Computed values

Formula & Case & Method & Remark & Quadrupole coupling C_Q of ²H [MHz] & Field-gradient asymmetry η \\
\hline
low-density amorphous InGaZnO₄ (4.75 g/cm³) & H atom (of a hydroxyl; nearest O at 0.966 and 2.39 Å; its O has Zn at 2.00 Å (which has 3 O), In at 2.20 Å (5 O), In at 2.36 Å (6 O)) at interstitial H (charge -1; as a hydroxyl; nearest metals Zn at 2.4 Å, In at 2.7 Å, In at 2.8 Å, Zn at 2.9 Å and In at 2.9 Å) & r2SCAN & such values missed their lab check, which had only other elements; a learned potential made the glass; metals trap two of the electrons, and in HSE06 such forms are almost never as stable as charge +1; includes a lasting rearrangement of the glass & 0.303 & 0.02 \\